crystal, symmetry, method, Debye temperature from elastic constants [K]
CsGaSbH, P3m1, PBEsol, 202.3